{"formula": "Ge-doped cubic BN (F-43m) with 1.56% of the N sites substituted (1.3×10²¹ cm⁻³)", "case": "periodic dopant array, charge state q = 0, cell fixed to the undoped r2SCAN lattice, local symmetry 3m, no SOC", "xc": "r2SCAN", "remark": "not checked against measurements; another form is close in energy, and other methods may prefer it", "calculated mean energy of the second-lowest minority-spin impurity band in the gap (above the valence band edge) [eV]": 2.78, "calculated bottom of the second-lowest minority-spin impurity band in the gap (above the valence band edge) [eV]": 2.53, "calculated top of the second-lowest minority-spin impurity band in the gap (above the valence band edge) [eV]": 3.01, "filling of the second-lowest minority-spin impurity band in the gap [%]": 0.0, "share on Ge of the second-lowest minority-spin impurity band in the gap [%]": 36, "share on Ge's neighbors of the second-lowest minority-spin impurity band in the gap [%]": 28}